Simulation summary

PBEsol run on zirconium tin carbide MAX phase in P6₃/mmc finished: ratio of the highest to the lowest resistivity by direction = 1.79, phonon-limited resistivity at 300 K along the best direction = 14.62 μΩ cm, resistivity at 300 K of a square wire 8 nm wide = 27.6 μΩ cm
r²SCAN run on copper titanium telluride (CuTiTe₂) in P3m1 finished: largest atomic moment = 0.96 μB, magnetisation = 0.12 T, size of the spin polarisation at Fermi level = 96 %, lead of parallel spins over the best other order = 6 meV per magnetic atom
r²SCAN run on ScPt₂Ga intermetallic in P6₃/mmc finished: energy of formation = -1.11 eV/atom
r²SCAN run on Rh₅CdZnIn₃₇ intermetallic in P4 finished: volume = 24.0 Å³/atom
G₀W₀@r2SCAN run on barium calcium silicide (BaCaSi) in Pnma, start: r²SCAN finished: least direct gap by G0W0 from r2SCAN = 0.73 eV, excess of the least direct gap over the band gap by G0W0 from r2SCAN = 0.00 eV
anisotropic Eliashberg theory in PBEsol run on LiRu₂Rh₂ intermetallic in R3̄m finished: superconducting temperature by anisotropic Eliashberg theory = 0.0 K
r²SCAN run on WZn₇ intermetallic in Fm3̄m finished: net moment = 0.00 μB/atom
HSE06 run on thorium silver arsenide (ThAg₂As₂) in R3̄m finished: calculated least direct gap = 1.27 eV, density = 8.85 g/cm³, energy above competing phases = 92 meV/atom